Relaxed structures from a DFT study of these cases:
- an S vacancy with added 2 F near the interface of amorphous HfO2 on monolayer MoS2
- an S vacancy near the interface of amorphous HfO2 on monolayer MoS2

They can include metastable forms and reference structures, such as a clean host or a free molecule. Learned potentials proposed many of the starting structures, and made any amorphous part.

A periodic cell (F2H8Hf46Mo16O96S31, charge -3, net moment 1 μB), relaxed in r2SCAN+rVV10:
199
Lattice="12.6898 0 0 0 10.9897 0 0 0 19.6023" pbc="T T T"
S 0.958 1.358 1.43
S 4.185 1.358 1.439
S 7.336 1.393 1.445
S 2.589 4.09 1.442
S 5.782 4.132 1.438
S 0.998 6.816 1.411
S 4.178 6.852 1.43
S 2.599 9.563 1.353
S 12.107 9.632 1.449
S 8.972 4.1 1.517
S 12.112 4.074 1.491
S 10.542 6.826 1.458
S 7.399 6.886 1.478
S 5.814 9.606 1.462
S 8.974 9.67 1.54
S 10.528 1.37 1.561
Mo 2.542 0.4 2.887
Mo 1.027 8.656 2.939
Mo 5.758 0.398 2.994
Mo 1.038 3.17 3.035
Mo 4.198 3.246 2.977
Mo 7.33 3.228 3.032
Mo 2.596 5.922 2.98
Mo 8.961 5.941 3.045
Mo 12.13 5.923 3.017
Mo 5.774 5.959 2.995
Mo 10.589 8.632 3.016
Mo 4.192 8.693 2.971
Mo 7.346 8.702 3.038
Mo 12.151 0.43 3.056
Mo 8.857 0.546 3.075
Mo 10.543 3.205 3.094
F 4.409 1.629 4.26
S 1.048 6.855 4.538
S 4.176 6.87 4.528
S 2.592 9.593 4.479
S 8.968 9.609 4.542
S 12.179 9.557 4.538
S 1.112 1.326 4.568
S 7.247 1.391 4.618
S 2.636 4.103 4.565
S 8.92 4.123 4.618
S 12.166 4.12 4.603
S 5.749 4.156 4.559
S 10.555 6.836 4.597
S 7.35 6.874 4.571
S 5.724 9.611 4.594
S 10.54 1.352 4.653
F 3.451 0.379 6.168
H 8.996 10.125 6.634
H 11.416 7.53 6.806
H 9.012 3.415 7.131
O 11.998 10.707 7.233
O 12.221 7.579 7.341
O 2.746 2.531 7.442
O 12.113 2.584 7.364
H 6.311 5.445 7.439
O 9.24 10.724 7.355
Hf 10.777 1.198 7.452
O 1.555 4.851 7.649
O 6.789 6.283 7.571
O 3.696 6.511 7.73
O 8.966 2.832 7.911
O 5.42 3.873 7.852
O 1.999 9.748 7.942
O 4.428 9.72 7.905
Hf 3.22 0.595 8.063
O 5.289 1.092 8.262
Hf 3.601 4.559 8.276
O 11.053 5.006 8.336
Hf 1.046 2.94 8.419
Hf 0.09 9.348 8.367
O 7.643 8.949 8.507
Hf 0.118 5.897 8.561
Hf 3.328 8.185 8.63
Hf 6.698 2.588 8.653
Hf 6.067 10.204 8.857
O 1.34 7.545 9.091
O 1.157 1.096 9.169
O 7.603 0.67 9.259
Hf 7.276 7.003 9.28
O 10.527 0.738 9.387
O 9.203 6.445 9.447
O 10.797 8.846 9.434
Hf 9.194 10.048 9.385
O 7.56 4.441 9.584
Hf 9.684 4.404 9.617
O 5.401 8.034 9.618
O 2.966 3.221 9.766
O 0.587 4.319 9.908
O 3.265 0.146 10.243
O 3.837 5.498 10.214
O 0.51 9.761 10.343
O 6.056 2.537 10.531
O 12.269 6.579 10.493
O 11.206 3.201 10.588
O 3.136 8.283 10.759
O 5.902 10.561 10.795
O 8.528 8.541 10.873
O 8.659 2.654 10.993
Hf 10.3 7.367 10.951
Hf 1.333 0.558 11.09
O 6.602 6.215 11.16
Hf 0.945 8.005 11.171
Hf 10.426 1.55 11.28
Hf 4.712 6.962 11.288
O 8.988 10.926 11.312
Hf 7.219 1.057 11.412
O 10.334 5.346 11.394
Hf 3.088 4.033 11.546
Hf 6.954 4.151 11.574
Hf 12.278 4.697 11.655
Hf 4.109 10.193 11.799
O 1.592 5.401 12.013
O 1.89 2.294 12.129
O 11.729 8.305 12.149
O 12.163 0.774 12.157
O 5.031 4.211 12.372
O 5.297 8.61 12.498
O 2.143 10.252 12.454
Hf 8.362 9.304 12.768
O 4.618 0.61 13.04
O 6.985 2.413 13.042
O 9.387 7.4 13.01
O 1.617 7.887 13.027
O 8.307 4.673 13.052
O 3.858 6.519 13.149
O 7.234 10.879 13.178
O 9.917 1.707 13.274
O 12.396 3.589 13.389
O 10.055 9.848 13.528
O 2.891 4.024 13.746
O 12.284 6.17 13.665
Hf 1.889 6.087 14.006
Hf 11.298 0.377 14.097
Hf 1.421 2.595 14.138
Hf 11.162 7.959 14.073
O 6.133 5.975 14.228
Hf 8.643 3.004 14.292
Hf 5.121 7.759 14.33
Hf 5.986 0.892 14.427
Hf 8.166 6.291 14.402
O 7.293 8.324 14.395
Hf 1.703 9.468 14.363
Hf 4.753 4.49 14.49
O 12.362 9.612 14.543
O 1.828 0.544 14.663
O 3.638 9.085 14.846
O 4.893 2.505 15.14
Hf 11.669 4.789 15.184
O 10.103 6.172 15.154
O 12.553 1.752 15.336
O 1.038 4.584 15.337
O 1.423 7.553 15.376
O 7.623 1.789 15.548
O 10.296 3.269 15.462
O 7.916 4.529 15.514
O 3.539 5.87 15.498
O 5.798 10.299 15.632
O 10.305 0.533 15.778
O 10.05 8.704 15.863
O 2.362 2.599 16.11
O 5.348 7.816 16.361
O 12.091 6.534 16.454
O 7.966 6.943 16.479
O 5.393 4.516 16.594
Hf 7.177 8.897 16.585
O 1.735 9.684 16.639
Hf 1.378 0.722 16.709
Hf 3.994 9.523 16.841
Hf 11.328 2.09 17.027
Hf 4.325 2.458 17.099
Hf 10.278 7.122 17.131
O 8.183 10.532 17.115
O 11.938 4.082 17.158
O 3.436 0.533 17.283
Hf 1.332 3.994 17.298
Hf 7.311 5.074 17.333
Hf 0.928 7.743 17.259
Hf 10.365 10.196 17.328
O 12.175 0.132 17.401
Hf 7.828 1.544 17.524
Hf 3.908 6.009 17.475
O 1.74 5.934 17.845
O 3.158 7.931 17.783
O 5.88 1.55 17.895
O 11.718 8.487 17.911
O 0.647 2.217 17.992
O 3.358 4.01 18.037
O 7.905 3.428 18.128
O 5.754 9.471 18.106
O 9.841 1.274 18.151
O 9.273 5.637 18.198
O 9.076 8.535 18.244
O 5.786 6.093 18.488
H 5.931 10.317 18.543
H 9.634 4.912 18.722
H 5.973 6.71 19.207
H 8.967 8.539 19.206

A periodic cell (F2H8Hf46Mo16O96S31, charge -2), relaxed in r2SCAN+rVV10:
199
Lattice="12.6898 0 0 0 10.9897 0 0 0 19.6023" pbc="T T T"
S 1.899 9.67 1.249
S 0.232 1.522 1.344
S 3.533 1.534 1.407
S 1.954 4.226 1.401
S 0.315 6.949 1.363
S 3.555 6.984 1.393
S 11.358 9.795 1.409
S 5.136 4.28 1.488
S 11.394 4.25 1.47
S 9.815 7.021 1.528
S 8.231 9.849 1.549
S 5.117 9.863 1.493
S 6.696 1.546 1.572
S 9.799 1.57 1.568
S 8.261 4.308 1.578
S 6.716 7.092 1.567
Mo 1.864 0.528 2.721
Mo 1.939 6.075 2.928
Mo 0.322 8.819 2.867
Mo 3.471 8.853 2.912
Mo 11.445 0.619 3.008
Mo 0.351 3.324 2.961
Mo 3.548 3.352 2.99
Mo 5.095 6.129 3.034
Mo 11.452 6.096 3.003
Mo 9.841 8.869 3.04
Mo 5.049 0.692 3.071
Mo 6.679 3.387 3.114
Mo 9.86 3.385 3.115
Mo 8.263 6.137 3.125
Mo 6.644 8.916 3.084
Mo 8.273 0.65 3.154
F 3.844 1.839 4.379
S 1.889 9.802 4.397
S 0.508 1.468 4.46
S 1.937 4.243 4.509
S 0.391 7.03 4.472
S 3.459 7.055 4.51
S 11.499 9.739 4.501
S 5.045 4.322 4.601
S 11.526 4.284 4.581
S 9.908 7.043 4.622
S 6.63 7.077 4.634
S 4.973 9.806 4.569
S 8.254 9.763 4.636
S 9.947 1.541 4.689
S 6.639 1.551 4.678
S 8.266 4.306 4.69
F 3.27 0.256 6.165
H 9.029 10.082 6.694
H 11.473 7.5 7.025
H 9.218 3.374 7.162
O 12.246 10.67 7.229
O 9.513 10.607 7.342
O 2.979 2.508 7.434
O 12.309 2.535 7.359
H 6.571 5.397 7.449
O 12.361 7.535 7.4
Hf 10.986 1.135 7.467
O 7.066 6.229 7.558
O 1.77 4.818 7.659
O 3.929 6.46 7.712
O 5.654 3.832 7.84
O 9.168 2.766 7.918
O 4.631 9.682 7.874
O 2.21 9.664 7.997
Hf 3.407 0.54 8.069
O 5.491 1.04 8.225
Hf 3.827 4.508 8.274
O 11.258 4.952 8.348
Hf 1.263 2.898 8.402
Hf 0.297 9.304 8.392
O 7.85 8.909 8.502
Hf 0.327 5.844 8.587
Hf 3.548 8.127 8.633
Hf 6.91 2.538 8.653
Hf 6.264 10.154 8.862
O 1.558 7.479 9.101
O 7.811 0.611 9.243
O 1.394 1.052 9.157
Hf 7.499 6.955 9.288
O 10.748 0.683 9.381
Hf 9.399 9.987 9.398
O 9.422 6.399 9.466
O 11.008 8.803 9.463
O 7.777 4.39 9.589
Hf 9.9 4.353 9.639
O 5.614 7.995 9.61
O 3.179 3.177 9.765
O 0.794 4.258 9.91
O 3.48 0.09 10.243
O 4.058 5.454 10.21
O 0.722 9.716 10.361
O 6.269 2.486 10.528
O 12.484 6.526 10.514
O 11.42 3.145 10.604
O 3.355 8.235 10.765
O 6.112 10.52 10.797
O 8.734 8.49 10.881
O 8.876 2.6 10.997
Hf 10.517 7.316 10.973
Hf 1.554 0.513 11.094
O 6.815 6.168 11.156
Hf 1.166 7.954 11.182
Hf 10.648 1.492 11.292
Hf 4.926 6.916 11.292
O 9.205 10.878 11.314
Hf 7.435 1.01 11.414
O 10.553 5.292 11.411
Hf 3.305 3.985 11.545
Hf 7.166 4.103 11.575
Hf 12.499 4.641 11.668
Hf 4.325 10.141 11.804
O 1.812 5.355 12.014
O 2.109 2.248 12.134
O 12.384 0.724 12.166
O 11.95 8.257 12.164
O 5.249 4.164 12.373
O 5.518 8.561 12.503
O 2.362 10.214 12.461
Hf 8.584 9.258 12.779
O 4.834 0.56 13.044
O 7.205 2.368 13.04
O 9.61 7.354 13.022
O 1.844 7.843 13.035
O 8.522 4.634 13.053
O 4.082 6.47 13.154
O 7.449 10.829 13.177
O 10.144 1.658 13.282
O 12.624 3.542 13.405
O 10.275 9.805 13.543
O 3.114 3.979 13.75
O 12.512 6.122 13.679
Hf 2.11 6.038 14.012
Hf 11.523 0.328 14.116
Hf 1.652 2.548 14.15
Hf 11.392 7.914 14.085
O 6.358 5.923 14.241
Hf 8.877 2.967 14.279
Hf 5.343 7.706 14.335
Hf 6.201 0.842 14.426
Hf 8.39 6.245 14.413
O 7.517 8.275 14.407
Hf 1.936 9.425 14.373
Hf 4.978 4.436 14.491
O 12.592 9.566 14.557
O 2.067 0.501 14.677
O 3.875 9.047 14.855
O 5.122 2.455 15.147
Hf 11.9 4.74 15.198
O 10.328 6.126 15.163
O 0.1 1.706 15.353
O 1.268 4.537 15.354
O 1.663 7.508 15.384
O 7.861 1.731 15.517
O 10.522 3.219 15.473
O 8.149 4.482 15.522
O 3.769 5.815 15.506
O 6.035 10.263 15.662
O 10.542 0.486 15.806
O 10.276 8.665 15.887
O 2.605 2.56 16.125
O 5.577 7.769 16.371
O 12.323 6.493 16.456
O 8.193 6.897 16.509
O 5.624 4.452 16.607
Hf 7.404 8.851 16.59
O 1.981 9.641 16.647
Hf 1.627 0.679 16.722
Hf 4.235 9.479 16.853
Hf 11.57 2.038 17.04
Hf 4.566 2.421 17.112
Hf 10.513 7.079 17.129
O 8.426 10.467 17.146
O 12.168 4.033 17.18
O 3.683 0.49 17.306
Hf 1.568 3.951 17.319
Hf 7.544 5.012 17.34
Hf 1.165 7.703 17.266
O 12.426 0.085 17.421
Hf 10.619 10.144 17.371
Hf 8.085 1.487 17.472
Hf 4.134 5.963 17.479
O 3.398 7.891 17.799
O 6.144 1.516 17.89
O 1.968 5.899 17.866
O 11.967 8.44 17.925
O 0.899 2.17 18.012
O 8.176 3.366 18.12
O 3.587 3.967 18.069
O 6.007 9.394 18.148
O 10.09 1.212 18.176
O 9.516 5.598 18.228
O 9.357 8.501 18.31
O 5.997 6.015 18.51
H 9.918 4.828 18.648
H 6.194 10.243 18.575
H 6.192 6.705 19.165
H 9.319 8.293 19.252

A periodic cell (F2H8Hf46Mo16O96S31, charge -1, net moment 1 μB), relaxed in r2SCAN+rVV10:
199
Lattice="12.6898 0 0 0 10.9897 0 0 0 19.6023" pbc="T T T"
S 2.154 9.688 1.318
S 0.498 1.507 1.403
S 3.763 1.505 1.426
S 2.185 4.227 1.427
S 0.568 6.947 1.4
S 3.791 6.989 1.425
S 11.627 9.777 1.439
S 6.956 1.515 1.539
S 11.661 4.229 1.501
S 5.372 4.263 1.473
S 6.965 7.043 1.538
S 10.083 6.99 1.526
S 5.365 9.818 1.493
S 8.489 9.812 1.542
S 10.07 1.538 1.582
S 8.525 4.27 1.571
Mo 2.102 0.534 2.833
Mo 0.575 8.803 2.915
Mo 5.33 0.642 3.046
Mo 0.61 3.316 3.014
Mo 3.78 3.344 2.978
Mo 2.184 6.069 2.964
Mo 5.347 6.101 3.031
Mo 11.705 6.077 3.03
Mo 10.096 8.838 3.043
Mo 3.744 8.85 2.965
Mo 8.511 0.617 3.14
Mo 11.697 0.591 3.051
Mo 6.921 3.351 3.09
Mo 10.113 3.356 3.129
Mo 8.513 6.106 3.111
Mo 6.899 8.869 3.071
F 3.976 1.712 4.264
S 0.707 1.466 4.537
S 2.208 4.234 4.541
S 0.635 7.009 4.519
S 3.731 7.03 4.537
S 11.733 9.707 4.536
S 2.133 9.759 4.456
S 5.295 4.276 4.59
S 11.76 4.269 4.616
S 6.888 7.037 4.627
S 10.14 7.014 4.625
S 8.5 9.726 4.618
S 5.263 9.792 4.585
S 6.879 1.525 4.664
S 10.157 1.506 4.687
S 8.5 4.276 4.677
F 3.405 0.278 6.135
H 9.009 10.079 6.713
H 11.363 7.501 7.057
H 9.17 3.386 7.173
O 12.155 10.678 7.222
O 12.246 2.542 7.323
O 2.887 2.492 7.41
O 12.274 7.541 7.374
O 9.421 10.661 7.361
Hf 10.916 1.154 7.512
H 6.485 5.393 7.469
O 1.692 4.822 7.64
O 6.978 6.231 7.555
O 3.846 6.472 7.706
O 5.568 3.834 7.834
O 9.11 2.764 7.917
O 2.131 9.689 7.946
O 4.561 9.682 7.877
Hf 3.341 0.545 8.062
O 5.418 1.045 8.231
Hf 3.747 4.522 8.277
O 11.176 4.958 8.332
Hf 1.186 2.901 8.396
Hf 0.218 9.309 8.381
O 7.78 8.919 8.495
Hf 0.247 5.849 8.574
Hf 3.465 8.142 8.624
Hf 6.831 2.544 8.662
Hf 6.192 10.16 8.865
O 1.47 7.501 9.074
O 1.302 1.057 9.151
O 7.737 0.626 9.255
Hf 7.422 6.966 9.282
O 10.689 0.681 9.415
O 10.929 8.806 9.447
Hf 9.324 9.999 9.412
O 9.343 6.407 9.459
O 7.701 4.391 9.582
Hf 9.823 4.364 9.637
O 5.54 8.001 9.606
O 3.091 3.182 9.748
O 0.711 4.269 9.893
O 3.399 0.096 10.228
O 3.984 5.451 10.203
O 0.643 9.723 10.345
O 6.186 2.496 10.533
O 12.408 6.535 10.502
O 11.342 3.152 10.596
O 3.272 8.236 10.749
O 6.035 10.525 10.798
O 8.659 8.5 10.877
O 8.795 2.612 11.008
Hf 10.44 7.323 10.967
Hf 1.467 0.519 11.086
O 6.738 6.175 11.15
Hf 1.085 7.963 11.171
Hf 10.567 1.51 11.311
Hf 4.847 6.922 11.282
O 9.126 10.888 11.324
Hf 7.354 1.018 11.419
O 10.476 5.301 11.405
Hf 3.23 3.98 11.54
Hf 7.091 4.113 11.576
Hf 12.422 4.648 11.66
Hf 4.244 10.152 11.797
O 1.738 5.348 12.002
O 2.03 2.252 12.123
O 12.306 0.731 12.175
O 11.871 8.266 12.157
O 5.172 4.171 12.372
O 2.278 10.216 12.448
O 5.429 8.567 12.495
Hf 8.506 9.266 12.776
O 4.751 0.575 13.034
O 7.122 2.376 13.047
O 9.528 7.361 13.018
O 1.762 7.844 13.021
O 8.441 4.641 13.061
O 4.001 6.471 13.146
O 7.366 10.834 13.18
O 10.061 1.664 13.296
O 12.539 3.542 13.395
O 10.196 9.807 13.548
O 3.036 3.976 13.742
O 12.429 6.122 13.662
Hf 2.03 6.038 13.998
Hf 11.443 0.33 14.119
Hf 1.569 2.55 14.14
Hf 11.312 7.917 14.079
O 6.275 5.928 14.246
Hf 8.792 2.974 14.288
Hf 5.254 7.708 14.323
Hf 6.117 0.856 14.418
Hf 8.308 6.255 14.413
O 7.43 8.285 14.399
Hf 1.854 9.427 14.359
Hf 4.897 4.438 14.486
O 12.511 9.567 14.56
O 1.981 0.504 14.67
O 3.794 9.058 14.843
O 5.045 2.466 15.155
Hf 11.817 4.745 15.184
O 10.244 6.133 15.161
O 1.184 4.538 15.339
O 0.017 1.71 15.353
O 1.593 7.51 15.37
O 7.774 1.74 15.529
O 10.439 3.228 15.477
O 8.069 4.495 15.534
O 3.683 5.811 15.5
O 5.948 10.281 15.66
O 10.455 0.493 15.809
O 10.198 8.674 15.892
O 2.523 2.561 16.12
O 12.245 6.503 16.432
O 5.488 7.779 16.359
O 8.11 6.922 16.516
O 5.538 4.465 16.627
Hf 7.311 8.872 16.56
O 1.899 9.644 16.64
Hf 1.54 0.682 16.715
Hf 4.143 9.481 16.841
Hf 11.484 2.049 17.034
Hf 4.483 2.418 17.115
Hf 10.439 7.083 17.126
O 12.087 4.045 17.173
Hf 1.089 7.702 17.249
O 8.339 10.467 17.175
O 3.594 0.493 17.311
Hf 1.484 3.953 17.3
Hf 7.452 5.034 17.341
O 12.34 0.093 17.43
Hf 10.538 10.147 17.362
Hf 7.996 1.5 17.482
Hf 4.047 5.96 17.468
O 3.314 7.892 17.802
O 6.054 1.51 17.916
O 1.886 5.894 17.867
O 11.909 8.435 17.929
O 0.812 2.181 18.013
O 8.055 3.383 18.143
O 3.504 3.962 18.076
O 5.917 9.402 18.138
O 9.998 1.238 18.18
O 9.437 5.602 18.226
O 9.327 8.504 18.339
O 5.907 6.082 18.516
H 6.109 10.271 18.521
H 9.834 4.806 18.599
H 6.094 6.904 18.988
H 9.339 8.292 19.278

A periodic cell (F2H8Hf46Mo16O96S31), relaxed in r2SCAN+rVV10:
199
Lattice="12.6898 0 0 0 10.9897 0 0 0 19.6023" pbc="T T T"
S 11.146 1.408 1.435
S 0.048 4.158 1.445
S 11.137 6.867 1.422
S 0.09 9.636 1.437
S 1.652 1.4 1.48
S 9.504 4.108 1.481
S 1.657 6.928 1.503
S 7.905 6.858 1.509
S 9.551 9.64 1.461
S 7.886 1.365 1.588
S 6.302 4.131 1.596
S 3.237 4.19 1.563
S 4.787 6.965 1.633
S 3.256 9.705 1.586
S 6.375 9.705 1.666
S 4.876 1.367 1.793
Mo 0.023 0.484 3
Mo 9.599 0.485 3.012
Mo 11.142 3.236 3.008
Mo 1.596 3.252 3.048
Mo 0.037 5.989 3.009
Mo 9.549 5.959 3.006
Mo 11.171 8.71 2.97
Mo 3.116 0.544 3.141
Mo 7.958 3.227 3.103
Mo 3.183 6.021 3.126
Mo 6.367 5.965 3.138
Mo 7.997 8.672 3.071
Mo 1.638 8.751 3.068
Mo 4.704 3.281 3.179
Mo 4.802 8.757 3.203
Mo 6.5 0.434 3.37
F 4.13 1.752 4.463
S 11.131 6.892 4.529
S 9.628 9.607 4.541
S 1.483 1.423 4.611
S 11.152 1.404 4.56
S 0.005 4.173 4.578
S 9.587 4.162 4.596
S 8.021 6.848 4.63
S 1.567 6.928 4.632
S 0.02 9.639 4.557
S 8.205 1.433 4.659
S 6.368 4.112 4.695
S 3.113 4.217 4.686
S 4.783 6.888 4.716
S 6.504 9.471 4.733
S 3.175 9.701 4.695
F 5.885 0.854 5.269
H 8.975 10.073 6.684
H 11.148 7.447 7.021
O 2.389 2.045 7.231
H 8.961 3.409 7.158
O 11.806 10.653 7.245
O 11.964 2.577 7.337
O 9.064 10.772 7.341
H 6.211 5.445 7.405
O 12.041 7.52 7.379
O 6.638 6.312 7.524
Hf 10.634 1.187 7.551
O 1.492 4.766 7.607
O 3.548 6.626 7.61
O 5.229 3.889 7.778
O 4.214 9.796 7.823
O 8.873 2.808 7.917
O 1.813 9.779 7.959
Hf 3.006 0.523 8.318
O 5.055 1.098 8.294
Hf 0.939 2.855 8.346
Hf 3.495 4.732 8.26
O 10.924 4.99 8.347
Hf 12.57 9.296 8.408
O 7.473 8.971 8.479
Hf 6.481 2.587 8.639
Hf 0.008 5.824 8.572
Hf 3.164 8.219 8.634
Hf 5.888 10.217 8.835
O 1.205 7.513 9.062
O 7.41 0.676 9.233
O 0.931 1.11 9.298
Hf 7.108 7.037 9.252
O 10.386 0.71 9.44
O 9.019 6.429 9.426
O 10.611 8.845 9.41
Hf 9.005 10.053 9.406
O 7.381 4.4 9.548
O 2.883 3.2 9.576
Hf 9.513 4.395 9.611
O 5.202 8.075 9.569
O 0.5 4.262 9.909
O 3.597 5.563 10.144
O 3.063 0.18 10.322
O 12.097 6.547 10.449
O 0.346 9.704 10.363
O 5.858 2.539 10.513
O 11.033 3.187 10.581
O 2.966 8.293 10.768
O 5.697 10.57 10.772
Hf 10.119 7.351 10.943
O 8.348 8.538 10.852
O 8.469 2.653 11.012
O 6.407 6.221 11.089
Hf 1.07 0.52 11.194
Hf 0.785 7.935 11.181
Hf 10.22 1.565 11.325
Hf 4.525 6.963 11.302
O 8.784 10.933 11.311
Hf 7.01 1.065 11.42
Hf 2.835 4.002 11.433
O 10.163 5.336 11.383
Hf 6.751 4.161 11.547
Hf 12.105 4.675 11.64
Hf 3.941 10.183 11.849
O 1.416 5.444 11.965
O 1.691 2.306 12.09
O 11.547 8.265 12.134
O 11.954 0.757 12.209
O 4.783 4.265 12.266
O 5.147 8.6 12.487
O 1.979 10.244 12.494
Hf 8.169 9.299 12.766
O 6.763 2.436 13.034
O 8.103 4.682 13.029
O 9.19 7.395 12.992
O 1.417 7.89 13.041
O 4.444 0.613 13.054
O 3.665 6.558 13.145
O 7.044 10.883 13.18
O 9.719 1.694 13.304
O 12.217 3.582 13.372
O 9.865 9.835 13.527
O 2.691 4.029 13.679
O 12.105 6.155 13.65
Hf 1.7 6.078 13.993
Hf 11.092 0.358 14.149
Hf 1.235 2.599 14.143
Hf 10.973 7.944 14.065
O 5.934 5.961 14.191
Hf 8.447 3.022 14.279
Hf 4.942 7.758 14.339
Hf 5.808 0.887 14.45
Hf 4.553 4.472 14.435
Hf 7.968 6.29 14.391
O 7.102 8.324 14.398
Hf 1.521 9.459 14.389
O 12.168 9.588 14.565
O 1.621 0.544 14.672
O 3.475 9.108 14.85
O 4.699 2.507 15.126
O 9.909 6.173 15.134
Hf 11.48 4.785 15.172
O 0.85 4.57 15.327
O 12.358 1.764 15.354
O 1.288 7.539 15.386
O 7.437 1.793 15.535
O 10.098 3.276 15.463
O 7.722 4.53 15.508
O 3.353 5.831 15.474
O 5.628 10.312 15.688
O 10.094 0.541 15.823
O 9.821 8.723 15.885
O 2.174 2.6 16.111
O 11.9 6.572 16.399
O 5.167 7.806 16.37
O 7.763 6.928 16.473
O 5.2 4.504 16.597
Hf 7.008 8.896 16.601
Hf 1.193 0.725 16.722
O 1.558 9.682 16.654
Hf 3.821 9.522 16.86
Hf 11.135 2.097 17.043
Hf 4.147 2.473 17.091
Hf 10.079 7.119 17.105
O 11.742 4.1 17.163
Hf 0.735 7.742 17.247
O 7.992 10.539 17.18
O 3.259 0.538 17.302
Hf 1.134 3.993 17.297
Hf 7.114 5.071 17.326
O 11.985 0.129 17.416
Hf 3.717 5.997 17.442
Hf 10.169 10.192 17.37
Hf 7.659 1.562 17.503
O 1.532 5.937 17.847
O 2.986 7.921 17.81
O 5.714 1.595 17.922
O 11.506 8.475 17.938
O 0.456 2.22 18.02
O 7.755 3.444 18.145
O 3.156 4.009 18.052
O 9.661 1.285 18.206
O 9.089 5.663 18.224
O 8.835 8.504 18.248
O 5.578 9.415 18.173
O 5.582 6.088 18.516
H 9.468 4.869 18.619
H 5.78 10.263 18.594
H 5.734 6.904 19.009
H 8.695 8.311 19.181
